Computed values

| Formula | Space group | Case | Method | Remark | Result |
|---|---|---|---|---|---|
| As1 Ga8 P3 Sb4 | C2 | - | PBEsol | - | calculated smallest direct gap 0.604 eV |
| Pt2 Ta5 V1 | P-4m2 | nonmagnetic calculation | PBEsol | - | density of states within about 0.4 eV of the Fermi level 1.046 states/eV per atom; energy relative to the ferromagnetic start 3.39 meV per V atom |
| C5 Si1 Sn2 | Pmm2 | - | r2SCAN | - | formation energy 1.1 eV per atom |
| ZrTeSe4 | C2/m | -3% biaxial strain in the (100) plane | v2-sregTM | - | hole mass (harmonic mean over directions) 0.228 m_e |
| As1 Be1 P1 Rb4 | R3m | - | HSE06 | - | calculated band gap 1.4 eV |
| Li4 Np1 O5 | I4/m | - | BEEF-vdW | - | elastic constant C44 61.46 GPa; largest spin moment on one atom 1.208 μB; Poisson's ratio (Hill average) 0.224; longitudinal speed of sound in a polycrystal 5.192 km/s; transverse speed of sound in a polycrystal 3.097 km/s; elastic Debye temperature 472.8 K |
| MgCdSeTe | R3m | +2% biaxial strain in the (10-10) plane | GW (G0W0@r2SCAN) | - | calculated smallest direct gap 1.937 eV |
| Co4 Cu1 Ni1 Pt4 | Cm | pressurized to 1.5 GPa | MACE-MPA-0 (machine-learned potential) | - | volume 13 Å³ per atom |
| Al6 O12 Te1 | R-3 | - | SOGGA11-X | - | calculated band gap 8.0 eV |
| Rb2LiAuH6 | I4/mmm | - | LDA | doubtful: it includes the strain energy of another functional's geometry | formation energy -0.3 eV per atom |
| Mn7 Pb1 | Fm-3m | - | TM | - | density of states within about 0.2 eV of the Fermi level 1.114 states/eV per atom; spin polarisation near the Fermi level -52.69 %; largest spin moment on one atom 3.781 μB |
| CaRhAs | P213 | at 2 GPa | SCAN | - | density of states within about 0.4 eV of the Fermi level 0.304 states/eV per atom |